α-cristobalite SiO2(101) with a single-silanol density of 4.9 nm⁻², band of the antisymmetric C-H stretch of CH2 bonded to C and N (one mode per cell) at the reacting site after the step O-H* + SiMe3(NEt2) → O-SiMe2(NEt2)* + CH4, 1.6 nm² cell
functional: PBEsol
remark: not checked against measurements; the product may have lower forms; rough, from few k-points
infrared intensity (per cell, summed over both in-plane directions): 2.8 km/mol